Calculated properties

1. pristine Mo(110) against a methylated amorphous SiO2 model of SiOCH bearing 2.8 Si-CH3 and 1.4 OH groups per nm², initial uptake of bis(ethylcyclopentadienyl)ruthenium after the inhibitor butanal (100 Pa; a full layer wherever it stays), precursor at 10 Pa: transition-state theory on rev-vdW-DF2//r2SCAN+rVV10 (no better than guessing on published processes) (remark: this method missed its lab check on sticking probabilities; first steps on ideal surfaces, not a film's selectivity; one patch of a glass that a learned potential made; the limits are for a further step that takes 1 s or no time; the slab may have a lower form; this approach missed its lab check on selectivity; uptake on Mo(110) may be too high; uptake on SiOCH may be too high) minimum log10 ratio of the uptake rate on Mo(110) to that on SiOCH at 150 °C -15.2, upper bound on log10 of the uptake-rate ratio, Mo(110) to SiOCH, at 150 °C -12.2